Computed values

compound  symmetry  system  functional  remark  result
cassiterite (SnO$_2$)  -  Au$_{Sn}$ center, net spin 1 μB at charge 0 and 2 μB at charge -1  DD-r2SCAN  the spin is unsure  mass-weighted displacement ΔQ between the charge states (0/-1) 1.80 amu^½ Å; largest displacement of an atom between the charge states (0/-1) 0.14 Å
alpha-SnO  P4/nmm, no. 129  V$_{Sn}$–Y$_{Sn}$ pair, charge -1, atom: Y with 5 O at 2.18 to 2.28 Å, part of the defect  HSE06 ΔSCF on r2SCAN geometries  such values missed their lab check, which had only other elements  core-level Y 3d binding-energy shift (relative to Y on Sn's site at charge +1) -0.77 eV
Nb  Im$\bar{3}$m, no. 229  interstitial Li diffusion  r²SCAN  this method missed its lab check  energy of the highest saddle above the substitutional guest 1.95 eV
AlN  -  S$_{N}$–Ge$_{Al}$ pair, charge -1, spin 1/2, about Cs symmetry, nucleus: N with 4 Al at 1.86 to 1.91 Å, 3.16 Å from the atom with the most spin  HSE  -  net p spin on the atom (in its PAW sphere) 0.019 electrons
Co at the Σ19 (331)[1-10] symmetric tilt grain boundary in fcc Cu  -  substituting for Cu, 3.59 solute atoms per nm²  PBEsol + Landauer transport  the same calculation in r2SCAN missed its lab check on pure metals' clean boundaries; the solute hardly binds there; the solute's site lies off the boundary plane; what a magnetic solute adds depends strongly on the functional; may not be converged  specific resistance of one spin channel alone (spin up) 0.521 fΩ m²; specific resistance of one spin channel alone (spin down) 1.22 fΩ m²
amorphous Si$_3$N$_4$ with surface densities of 4.3 F per nm² and 4.3 NH per nm²  -  N atom (bonded to 2 C and Hf; one of 3 alike) of intact adsorbed Hf(NMe2)4, coverage 0.86 per nm²  PBEsol ΔSCF on r2SCAN+rVV10 geometries  its lab check passed, but had no case like this; one small patch, and a learned potential made the glass; the surface is metastable, as it has a lower form  core-level N 1s binding energy (from the vacuum level of the adsorbate-free surface, calibrated to one measured line) 403.01 eV; core-level N 1s binding-energy shift (relative to the substrate's own line) 0.07 eV
(111) face of bare silver  -  ordered monolayer of the amine C4H11N (R-NH2 → RNH2*, R = butyl), 4.63 molecules per nm², 1 per cell  BEEF-vdW on rev-vdW-DF2 geometries  this kind of calculation missed its lab check; such changes were mostly too negative  change in work function on coating -2.25 eV
a-Ga$_2$O$_3$  -  Ga atom (bonded to 4 O at 1.83 to 1.91 Å) (the higher in coupling of 2 such), defect-free, quenched sample 5  HSE06 on r2SCAN geometries  such values missed their lab check; a learned potential made the glass  quadrupole coupling C_Q of ⁷¹Ga 15.8 MHz
zinc substituting for boron next to an adsorbed hydrogen atom in suspended monolayer h-BN  -  -  HSE  depends on the cell's size; a lower bound, as the guest's own compounds aren't counted; not checked against measurements  formation energy when neutral (B-rich, with Zn from hcp Zn and H from H2 gas) 5.07 eV; formation energy when neutral (N-rich, with Zn from hcp Zn and H from H2 gas) 2.40 eV
O vacancy with one H inside, in amorphous SnZnO (cation ratio Sn:Zn = 1:2)  -  -  HSE  a learned potential made the glass; not checked against measurements; the RPA puts such levels lower in energy; some of its traps are shallow in r2SCAN, and may ionise in a larger cell  standard deviation over sites of the transition level (+1/-1) 0.35 eV; standard deviation over sites of the transition level (+1/-1, after any downhill hop at each charge) 0.31 eV
clean ($\bar{1}$11) facet of m-ZrO$_2$  -  band of the symmetric C-H stretch of CH3 bonded to N (one mode per cell) at the reacting site after the step SiMe3(NMe2) → SiMe3* + NMe2*, 1.3 nm² cell  r2SCAN+rVV10  such values missed their lab check in r2SCAN+rVV10; the product may have lower forms  harmonic wavenumber 2939 cm-1; anharmonic wavenumber (Morse estimate) 2814 cm-1; harmonic wavenumber with D in place of H 2118 cm-1
Sn replacing Si at the (131) twin boundary in C54-phase TiSi$_2$  -  one solute atom per 0.73 nm², with a the shortest axis and c the longest  GGA-PBEsol  not checked against measurements  Rice-Wang change in the work of separation per solute atom (negative if embrittling) (solute at its most stable site on either fracture surface) -1.38 eV
SiO$_2$(101) (α-cristobalite, 4.9 single silanols/nm²)  -  band of the bend of OH bonded to Si (mixed with the Si-O stretch of OH bonded to Si; motion of the slab's own bonds; the lower in wavenumber of 2 such; 2 modes per cell) at the reacting site before the step O-Hf(C5H5)(OH)2* + H2O → O-Hf(OH)3* + CpH (earlier: HfCp(NMe2)3 binds at O-H and loses NMe2 as HNMe2, then H2O replaces the grafted group's NMe2 with OH, releasing HNMe2 (twice)), 1.6 nm² cell  r2SCAN+rVV10  such values missed their lab check in r2SCAN+rVV10  harmonic wavenumber of the band's lowest mode 998 cm-1; harmonic wavenumber of the band's highest mode 1013 cm-1
bare (010) surface of NiSi (space group Pnma, b < a and b < c)  -  N atom (bonded to 2 C and Sn; one of 2 alike) of intact adsorbed Sn(NMe2)4, coverage 0.44 per nm²  RPBE ΔSCF on r2SCAN+rVV10 geometries  not checked against measurements; the thin slab distorts; the surface is metastable, as it has a lower form; at best metastable, as a reacted form is lower  core-level N 1s binding-energy shift (relative to N bonded to 2 C and Sn in gaseous Sn(NMe2)4, after adding the adsorbate-free surface's work function) -1.58 eV
amorphous 2:3:1 indium-gallium-zinc oxide  -  O atom (bonded to 2 In and 1 Zn; 2.76 Å from the defect) at interstitial H (charge +1; as a hydroxyl; nearest metals Zn at 2.5 Å, Ga at 2.6 Å, In at 2.6 Å, In at 2.7 Å and In at 2.7 Å)  LAK on r2SCAN geometries  such values missed their lab check; a learned potential made the glass  quadrupole coupling C_Q of ¹⁷O 4.96 MHz
the reaction AlI3* → AlI2* + I* on Al/Cu-terminated θ-CuAl2(101)  -  -  harmonic transition-state theory on rev-vdW-DF2  this method missed its lab check on barriers  log10 of the forward rate constant in s⁻¹ (200 °C) 12.2; log10 of the forward rate constant in s⁻¹ (300 °C) 12.2; log10 of the forward rate constant in s⁻¹ (400 °C) 12.2; log10 of the backward rate constant in s⁻¹ (300 °C, per site at unit coverages) 11.5; log10 of the reaction probability per collision from the gas (300 °C) 0.0